First-principles data

With HSE06, we obtain for Ba2NiB2O6 (space group C2/m) a net spin moment of 0.18 μB per atom. With PBEsol+SOC, we obtain for the (001) surface of YFeF6 (space group Fm-3m) (12.3 Å film) a net spin moment of 0.62 μB per atom. With PBEsol, we obtain for the (10-10) surface of Fe7Co2 (space group P-3m1) (3.4 Å film) a net spin moment of 2.50 μB per atom. Calculations on the (110) surface plane of tetragonal PuIn (space group P4/mmm) (8.8-Å-thick slab) with LDA yield a net spin moment of 2.79 μB per atom. Calculations on monoclinic VCu5 (space group P2/m) with LAK yield a net spin moment of 0.43 μB per atom. Calculations on the (001) surface plane of monoclinic Co2Pt4Ni3 (space group C2/m) (12.8-Å-thick slab) with PBEsol yield a net spin moment of 0.81 μB per atom. With PBEsol, we obtain for the (11-20) surface of IrCo2Ag (space group R-3m) (4.0 Å film) a net spin moment of 0.86 μB per atom. Calculations on rhombohedral FeCo5Pd (space group R3m) with PBEsol yield a net spin moment of 1.57 μB per atom. Calculations on trigonal FeCo3Ni2 (space group P3m1) with HSE06 yield a net spin moment of 1.73 μB per atom. As measured, BiMnO3 (monoclinic perovskite, C2/c) has a saturation moment per atom of 0.72 μB. With PBEsol, we obtain for orthorhombic BiMnO3 a net spin moment of 0.80 μB per atom. With PBEsol, we obtain for a (110) film of VFe2Pt3 (about 8 Å thick ({110} on the underlying tetragonal axes)) (remark: doubtful) a net spin moment of 0.92 μB per atom. With HSE06, we obtain for the (110) surface of quaternary Heusler MnRhCoSn (space group F-43m) (6.4 Å film) a net spin moment of 1.45 μB per atom. Calculations on a freestanding sheet of CdCl2-type CoCl2 (1 monolayer) with mTASK yield a net spin moment of 1.00 μB per atom. Calculations on cubic ordered Ta0.75Nb0.25Fe3 (space group Im-3m) with OFR2 yield a net spin moment of 0.75 μB per atom. With r2SCAN+rVV10, we obtain for the (100) surface plane of tetragonal Ru3CoAl4 (space group I4/mmm) (4.2-Å-thick slab) a net spin moment of 0.35 μB per atom. Calculations on the (100) surface plane of tetragonal TiFe2Al5 (space group I4/mmm) (3.9-Å-thick slab) with HSE12s yield a net spin moment of 0.79 μB per atom. Calculations on monoclinic Co2RhPd12 (space group C2/m) with HISS (remark: doubtful: the cells may be in different spin or electronic states, so their differences needn't come from the stated change) yield a net spin moment of 0.68 μB per atom. Calculations on the (001) surface of Ir2NiO6 (space group P42/mnm) (4.6 Å film) with HSE12s yield a net spin moment of 0.67 μB per atom. With r²SCAN, we obtain for the (001) surface plane of tetragonal Rh5Ni4 (space group I4/mmm) (7.3-Å-thick slab) (remark: doubtful) a net spin moment of 0.98 μB per atom. With HISS, we obtain for the (110) surface of FeCoNi3 (space group I4mm) (5.2 Å film) (remark: doubtful: the cells may be in different spin or electronic states, so their differences needn't come from the stated change) a net spin moment of 1.53 μB per atom. With LDA, we obtain for Ba3IrO6 (space group C2/m) a net spin moment of 0.21 μB per atom. Calculations on the (010) surface plane of orthorhombic IrIn2BiO8 (space group Cmmm) (6.9-Å-thick slab) with optB88-vdW (remark: not the ground state) yield a net spin moment of 0.14 μB per atom. Calculations on the (110) surface of Fe2CoPd3 (space group P4/mmm) (7.5 Å film) with r²SCAN yield a net spin moment of 1.60 μB per atom. With HSE06, we obtain for orthorhombic Mg2Mn2TeSe3 (space group Fmm2) (remark: not the ground state) a net spin moment of 1.25 μB per atom. With PBEsol, we obtain for the (11-20) surface of IrCo3Ni2 (space group P3m1) (3.8 Å film) a net spin moment of 1.32 μB per atom. Calculations on the (110) surface plane of tetragonal Hf3TaMn4 (space group P4/mmm) (4.4-Å-thick slab) with r²SCAN yield a net spin moment of 1.11 μB per atom. With vdW-DF2, we obtain for the (10-10) surface plane of hexagonal Y2Fe3Al (space group P6_3/mmc) (4.5-Å-thick slab) a net spin moment of 0.91 μB per atom. With PBEsol, we obtain for the (001) surface of MnCo5Ga6 (space group Immm) (6.0 Å film) a net spin moment of 0.38 μB per atom. Calculations on the (100) surface plane of orthorhombic Cs2RbMnO4 (space group Imm2) (15.7-Å-thick slab) with HSE06 yield a net spin moment of 0.25 μB per atom. Calculations on the (110) surface of Fe5Al4Si (space group P4/mmm) (4.0 Å film) with PBEsol yield a net spin moment of 0.90 μB per atom. With vdW-DF-cx, we obtain for the (110) surface plane of monoclinic In2V2O7 (space group C2/m) (15.4-Å-thick slab) a net spin moment of 0.06 μB per atom. With BEEF-vdW, we obtain for the (100) surface of Fe2Pt2Ni3 (space group C2/m) (8.1 Å film) a net spin moment of 1.24 μB per atom.